[PET-MAD-S 1.6 (machine-learned potential)] AgZr2 in I4/mmm, no. 139, (001) face, film thickness 11.9 Å: surface energy = 2.53 J/m²
[MEAM (force field)] CsCl-type FeAl, (110) face, film thickness 4.0 Å: surface energy = 1.55 J/m²
[AM05] C49 zirconium disilicide, (001) face, film thickness 9.2 Å (remark: doubtful: it includes the strain energy of another functional's geometry): surface energy = 1.78 J/m²
[PBEsol] tetrataenite (FeNi), (110) face, film thickness 5.2 Å: surface energy = 2.75 J/m²